At the PBEsol ΔSCF on r2SCAN+rVV10 geometries level, a C atom (in C6H18N3Ti; bonded to 3 H and N; one of 6 alike) of the adsorbed product of the step O-H* + Ti(NMe2)4 → O-Ti(NMe2)3* + HNMe2 on amorphous InGaZnO4 with 6.9 OH groups/nm² (surface coverage 0.86 nm⁻²) (remark: not checked against measurements; one small patch, and a learned potential made the glass; the surface is metastable, as it has a lower form; the product may have lower forms) shows a core-level C 1s binding-energy shift (relative to C bonded to 3 H and N in gaseous Ti(NMe2)4, a mean over 8 such atoms) of -0.64 eV.
At the r2SCAN with HSE06 band edges level, the Cu_Ti defect in tetragonal BTO (remark: the perfect host is probably unstable at 0 K; this method missed its lab check on levels) shows a classical barrier to nonradiative capture (electron capture at charge -1) of 0.39 eV.